InGaAlN3 [P21], (100) facet, 14.7-Å-thick slab / HSE06@PBE / CBM depth below vacuum: 3.76 eV
alpha-tin monoxide, isolated sheet, 4L / DFT-LDA / CBM depth below vacuum: 4.17 eV; vs experimental value: SnO (P4/nmm): electron affinity = 3.8 eV (printed film about 4 nm thick, UPS)
Hf2Zr2Se3S5, sheet / DFT (PBE) / CBM depth below vacuum: 5.20 eV
RbLuOS [R3m], (11-20) facet, 3.7-Å-thick slab / DFT (PBEsol) / CBM depth below vacuum: 1.60 eV
ScGaN2 [R-3m], (10-10) facet, 3.6-Å-thick slab / DFT (PBEsol) / CBM depth below vacuum: 3.48 eV
orthorhombic silicon diphosphide [Pbam], isolated sheet, 1L / DFT-LDA / CBM depth below vacuum: 4.45 eV
LaBC [I4mm], (100) facet, 9.9-Å-thick slab / r2SCAN meta-GGA / CBM depth below vacuum: 1.69 eV
W2MoS6 [Cm], isolated sheet, 2L / rVV10 (remark: doubtful) / CBM depth below vacuum: 4.09 eV
yttrium niobate [P2/c], (001) facet, 13.1-Å-thick slab / PW91 / CBM depth below vacuum: 3.92 eV
β-platinum(II) iodide, (001) facet, 6.7-Å-thick slab / DFT (PBEsol) / CBM depth below vacuum: 5.16 eV
Janus PtSSe [P3m1], sheet, 1 layer / vdW-DF-C09 (remark: doubtful) / CBM depth below vacuum: 4.16 eV
Cd4ZnS2Se3 [Imm2], (100) surface, 4.2 Å film / optB88-vdW / CBM depth below vacuum: 3.76 eV
sodium lanthanum oxide, thin (110)-oriented layer, ca. 8 Å thick, outermost lanthanum exchanged for dysprosium / DFT (PBE) / CBM depth below vacuum: 2.46 eV
GeSiO4 [P21], (001) facet, 14.0-Å-thick slab / DFT-LDA / CBM depth below vacuum: 5.63 eV
CdI2-type tin diselenide, isolated sheet, 5L / HSE06@PBE / CBM depth below vacuum: 5.14 eV; vs experimental value: SnSe2 (P-3m1): electron affinity = 5.18 eV (n-type)
HfSnS4 [Imma], (110) surface, 10.3 Å film / DFT (PBE) / CBM depth below vacuum: 5.08 eV